First-principles data

AlSnF5 in C2/m, No. 12
functional: DFT (r2SCAN)
bulk modulus: 24 GPa

Li6B7C5 in P-62m
functional: DFT (PBEsol)
bulk modulus: 144 GPa

CdZn3Se4 in P63mc
functional: r2SCAN+rVV10
bulk modulus: 63 GPa

Sr3HfV2O9 in P-3m1, No. 164
functional: DFT (r2SCAN)
bulk modulus: 189 GPa

NdScTe2 in R-3m, No. 166
functional: DFT (r2SCAN)
bulk modulus: 65 GPa

Sc2H2S in P-3m1
functional: DFT (r2SCAN)
bulk modulus: 103 GPa

NbCoB4 in Cmmm, No. 65
functional: DFT (PBEsol)
bulk modulus: 292 GPa

Bi5V3O15 in P1
functional: r2SCAN+U
bulk modulus: 54 GPa